{"formula": "ordered Na₀.₇₅Li₀.₂₅FeO₂", "sg": "P4₃32", "xc": "r²SCAN", "density [g/cm3]": 4.40, "E_compound − E_competing phases [meV/atom]": 77, "cohesive energy [eV/atom]": 4.63}
{"formula": "Hf9Re4Se", "sg": "P63/mmc", "xc": "r²SCAN", "density [g/cm3]": 14.55, "E_compound − E_competing phases [meV/atom]": -15, "cohesive energy [eV/atom]": 6.86, "electronic DOS g(E_F) [per eV per atom]": 0.60}
{"formula": "alpha-PbSnF₄", "xc": "r2SCAN+rVV10, from the elastic constants", "polycrystalline P-wave velocity V_P [km/s]": 2.79, "v_t (polycrystal) [km/s]": 1.37, "Debye temperature (T_D) derived from the elastic tensor [K]": 160}
{"formula": "Na₂Ag₃O₄", "sg": "C2/m", "xc": "r²SCAN", "atomic volume [Å^3/atom]": 15}
{"formula": "Na₂LiBe₃As₃", "sg": "R3m", "xc": "r2SCAN+rVV10", "density [g/cm3]": 3.12, "E_compound − E_competing phases [meV/atom]": 34, "cohesive energy [eV/atom]": 3.26}
{"formula": "TlSn₂SbO₈", "sg": "Immm", "xc": "r2SCAN+rVV10", "bulk modulus B [GPa]": 192}
{"formula": "YCo₄P₃", "sg": "P4/mmm", "xc": "PBE", "heat of formation [eV/atom]": -0.8}
{"formula": "Ca₂BiH", "sg": "P4/nmm", "xc": "r2SCAN+rVV10", "heat of formation [eV/atom]": -1.0}
{"formula": "IrSCl", "sg": "P6₃mc", "xc": "HSE06", "calculated band gap [eV]": 2.8}
{"formula": "Zr₁₀Sb₇", "sg": "P3̄1m", "case": "no spin", "xc": "r²SCAN", "heat of formation [eV/atom]": -0.8}
{"formula": "LiPt₂Be", "sg": "Fm3̄m", "xc": "r²SCAN", "net magnetization [Bohr magnetons per atom]": 0.0}
{"formula": "CsTl₃TiO₄", "sg": "P1", "xc": "HSEsol", "calculated smallest direct gap [eV]": 2.83, "density [g/cm3]": 6.99}
{"formula": "CaNi₃Mn₄O₁₂", "sg": "Im3̄", "xc": "r2SCAN+U", "heat of formation [eV/atom]": -1.8}
{"formula": "LiLaTc₂O₆", "sg": "R32", "xc": "r²SCAN", "largest atomic magnetic moment [Bohr magnetons]": 1.48, "J_s [T]": 0.00, "lowest energy among non-FM spin configurations, referenced to FM [meV per magnetic atom]": -297}
{"formula": "Pd₃BrCl₅", "sg": "P1̄", "xc": "HSE06", "calculated smallest direct gap [eV]": 2.07}
{"formula": "1T-Lu2CCl2", "sg": "P-3m1", "xc": "r2SCAN+rVV10", "shear modulus of elasticity [GPa]": 29, "elastic modulus [GPa]": 71}
{"formula": "ScTi₂CuB₅", "sg": "Cmcm", "xc": "r²SCAN", "shear modulus of elasticity [GPa]": 179, "elastic modulus [GPa]": 414}
{"formula": "Mn₃Rh₄Sb₃", "sg": "Imm2", "xc": "r2SCAN+rVV10", "net magnetization [Bohr magnetons per atom]": 1.3}
{"formula": "Ba₂Y₂Mn₄O₁₁", "sg": "Cmmm", "xc": "PBEsol+DMFT at 600 K, paramagnetic", "largest single-axis instantaneous local moment from dynamical mean-field theory [Bohr magnetons]": 3.95, "maximum persistent local magnetic moment along one axis in the paramagnetic state (DMFT) [Bohr magnetons]": 3.9, "paramagnetic bandgap E_g calculated with DMFT [eV]": 1.2}
{"formula": "FeMoO4", "sg": "P2/c", "xc": "r2SCAN+U", "minimum of the donor d character at the valence band edge and the acceptor d character at the conduction band edge [%]": 68}
{"formula": "TlMnRhSe₃", "sg": "R3m", "xc": "r²SCAN", "atomic volume [Å^3/atom]": 23}
{"formula": "EuMn₂Si₂", "sg": "I4/mmm", "xc": "r²SCAN", "density [g/cm3]": 5.89, "E_compound − E_competing phases [meV/atom]": -61, "cohesive energy [eV/atom]": 4.14, "electronic DOS g(E_F) [per eV per atom]": 0.47}
{"formula": "Ni₂TlAs₂", "sg": "I4/mmm", "xc": "r2SCAN+rVV10", "density [g/cm3]": 8.16, "E_compound − E_competing phases [meV/atom]": 90, "cohesive energy [eV/atom]": 3.82, "electronic DOS g(E_F) [per eV per atom]": 0.52}
{"formula": "Ta₃Re₃Si₂B", "sg": "P6̄2m", "xc": "r²SCAN", "heat of formation [eV/atom]": -0.6}